| compound | symmetry | case | theory | remark | result |
|---|---|---|---|---|---|
| trigonal GeSi3C3Sn | P3m1 | neutral Si monovacancy (V_Si) (next to 3 C), 32-atom cell | DFT (LDA) | - | DOS near EF (about ±0.4 eV) 0.096 states/eV per atom |
| ZrTiGe2Si2 | F222 | neutral Zr-on-Ge antisite, 36-atom cell | r²SCAN+SOC | - | DOS near EF (about ±0.4 eV) 0.396 states/eV per atom |
| trigonal VSe2 | P-3m1 | As replacing Se (As_Se), 1 in 18 | DFT (LDA) | - | DOS near EF (about ±0.4 eV) 0.686 states/eV per atom; spin polarisation in the vicinity of the Fermi level 0.24 %; maximum local spin moment 0.067 μB |
| rhombohedral ordered Zr0.5Ti0.5N | R-3m | neutral antisite Ti on the Zr sublattice (Ti_Zr), 28-atom cell | DFT (LDA) | - | DOS near EF (about ±0.4 eV) 0.404 states/eV per atom |
| monoclinic PdSeS | P21/c | neutral antisite Se on the S sublattice (Se_S), 24-atom cell | RPBE | - | DOS near EF (about ±0.4 eV) 0.220 states/eV per atom |
| WPtPd | Imm2 | neutral Pd-on-W antisite, under -1.2% of biaxial strain in the (001) plane (on the ordered crystal's own axes), 27-atom cell | DFT-PBEsol | - | DOS near EF (about ±0.4 eV) 0.619 states/eV per atom |
| trigonal FeCo2 | P-3m1 | Pt replacing Fe (Pt_Fe), 25% Pt | DFT-PBE | - | DOS near EF (about ±0.4 eV) 1.069 states/eV per atom; spin polarisation in the vicinity of the Fermi level -53.79 %; net spin magnetisation per cell 20.99 μB; maximum local spin moment 2.464 μB |
| TiS2 | - | Al replacing Ti (Al_Ti) in a sheet, 25% Al | PW91 | doubtful | DOS near EF (about ±0.4 eV) 0.240 states/eV per atom |